First-principles data

| Crystal | Space group | Method | Result |
|---|---|---|---|
| Yb₂Pd(BO₃)₂ | P1̄, #2 | r2SCAN | magnitude of the Yb spin magnetic moment with spin-orbit coupling 0.37 μB; magnitude of the Pd spin magnetic moment with spin-orbit coupling 0.69 μB |
| Rb2RhNp3O12 | P-1 | r2SCAN | magnitude of the Rh spin magnetic moment with spin-orbit coupling 0.04 μB; magnitude of the O spin magnetic moment with spin-orbit coupling 0.03 μB; total spin magnetization with SOC 0.90 μB per formula unit |
| Ti₄Ta₂Nb | P1̄, #2 | r2SCAN | magnitude of the Ti spin magnetic moment with spin-orbit coupling 0.46 μB |
| CaAuF₄ | I4/mcm, #140 | r2SCAN | magnitude of the Au spin magnetic moment with spin-orbit coupling 0.56 μB |
| PdPt₅Ag₂ | I4/mmm, #139 | r2SCAN | magnitude of the Pt spin magnetic moment with spin-orbit coupling 0.00 μB; total spin magnetization with SOC 0.00 μB per formula unit |
| TlWH2Cl8 | P-1 | r²SCAN+U+rVV10 | magnitude of the W spin magnetic moment with spin-orbit coupling 0.61 μB; total spin magnetization with SOC 0.97 μB per formula unit |
| CuMg₂WO₆ | P1, #1 | r²SCAN+U | magnitude of the Cu spin magnetic moment with spin-orbit coupling 0.68 μB |
| Ti₃Au₂In₃ | P6̄2m, #189 | r2SCAN | magnitude of the Ti spin magnetic moment with spin-orbit coupling 0.77 μB; total spin magnetization with SOC 0.89 μB per formula unit |
| AgMnAuO₄ | Imma, #74 | r²SCAN+U | magnitude of the Mn spin magnetic moment with spin-orbit coupling 2.58 μB |
| Ca₃Th₂PuAs₆ | C2/m, #12 | r²SCAN+rVV10 | magnitude of the Pu spin magnetic moment with spin-orbit coupling 4.16 μB |
| Pb₂CoNpO₈ | Cmmm, #65 | r2SCAN | magnitude of the Co spin magnetic moment with spin-orbit coupling 2.51 μB; magnitude of the Np spin magnetic moment with spin-orbit coupling 0.93 μB |
| Rb3Bi3USe8 | R-3m | r²SCAN+rVV10 | magnitude of the U spin magnetic moment with spin-orbit coupling 1.83 μB |
| PaFe₃B | Pm3̄m, #221 | r2SCAN | magnitude of the Pa spin magnetic moment with spin-orbit coupling 0.61 μB; magnitude of the Fe spin magnetic moment with spin-orbit coupling 1.07 μB; total spin magnetization with SOC 2.00 μB per formula unit |
| AgCrSnSe₄ | Imma, #74 | r2SCAN | magnitude of the Cr spin magnetic moment with spin-orbit coupling 2.92 μB |
| Y₂HfSi₂ | P4/mbm, #127 | r2SCAN | magnitude of the Hf spin magnetic moment with spin-orbit coupling 0.28 μB; total spin magnetization with SOC 0.85 μB per formula unit |
| Pt₂NiAl | P4/mmm, #123 | r2SCAN | magnitude of the Ni spin magnetic moment with spin-orbit coupling 0.66 μB; total spin magnetization with SOC 0.81 μB per formula unit |
| Tl₄MnPu₃O₁₂ | Im3̄m, #229 | r2SCAN | magnitude of the Mn spin magnetic moment with spin-orbit coupling 4.21 μB; magnitude of the Pu spin magnetic moment with spin-orbit coupling 1.99 μB; total spin magnetization with SOC 10.63 μB per formula unit |
| Sr2Ag2NpS5 | C2/m | r2SCAN | magnitude of the Np spin magnetic moment with spin-orbit coupling 2.81 μB |
| Fe₂Ti₃P₆O₂₄Te | P1, #1 | r²SCAN+U | magnitude of the Fe spin magnetic moment with spin-orbit coupling 3.51 μB; total spin magnetization with SOC 6.00 μB per formula unit |
| Sr₂UVS₆ | P1̄, #2 | r2SCAN | magnitude of the U spin magnetic moment with spin-orbit coupling 1.16 μB; magnitude of the V spin magnetic moment with spin-orbit coupling 1.62 μB; total spin magnetization with SOC 2.93 μB per formula unit |
| Cs₂WBr₂F₄ | I4/mmm, #139 | r²SCAN+U+rVV10 | magnitude of the W spin magnetic moment with spin-orbit coupling 0.87 μB |
| BaZnAm₂O₅ | I4/mcm, #140 | r2SCAN | magnitude of the Am spin magnetic moment with spin-orbit coupling 5.16 μB; total spin magnetization with SOC 11.66 μB per formula unit |
| La₃Y₂Sb₃ | P6₃/mcm, #193 | r²SCAN+rVV10 | magnitude of the Y spin magnetic moment with spin-orbit coupling 0.32 μB |
| La₂ScSn₂ | Immm, #71 | r2SCAN | magnitude of the Sc spin magnetic moment with spin-orbit coupling 0.35 μB |
| FeRuSb6 | C2/m | r²SCAN+rVV10 | magnitude of the Fe spin magnetic moment with spin-orbit coupling 2.26 μB |
| Fr₃MoF₈ | I4̄2m, #121 | r²SCAN+U | magnitude of the Mo spin magnetic moment with spin-orbit coupling 0.61 μB; total spin magnetization with SOC 1.00 μB per formula unit |
| Ba₂EuIrO₆ | C2/m, #12 | r2SCAN | magnitude of the Eu spin magnetic moment with spin-orbit coupling 6.00 μB; magnitude of the Ir spin magnetic moment with spin-orbit coupling 0.83 μB; magnitude of the O spin magnetic moment with spin-orbit coupling 0.13 μB; total spin magnetization with SOC 4.15 μB per formula unit |
| CuAuO₂ | C2/m, #12 | r2SCAN | magnitude of the Cu spin magnetic moment with spin-orbit coupling 0.20 μB; total spin magnetization with SOC 0.30 μB per formula unit |
| Ni3PtO6 | R3 | r²SCAN+U | magnitude of the Pt spin magnetic moment with spin-orbit coupling 0.17 μB; total spin magnetization with SOC 4.03 μB per formula unit |
| A-site-ordered perovskite BiCu₃Mn₄O₁₂ | - | r²SCAN+U | magnitude of the Cu spin magnetic moment with spin-orbit coupling 0.65 μB; magnitude of the Mn spin magnetic moment with spin-orbit coupling 2.91 μB; total spin magnetization with SOC 10.00 μB per formula unit |
| La₂TiPd₄Sb₃ | P4̄m2, #115 | r2SCAN | magnitude of the Ti spin magnetic moment with spin-orbit coupling 0.80 μB; total spin magnetization with SOC 1.15 μB per formula unit |
| SnV₆O₁₂ | R3̄, #148 | r²SCAN+U | magnitude of the V spin magnetic moment with spin-orbit coupling 1.36 μB; total spin magnetization with SOC 10.00 μB per formula unit |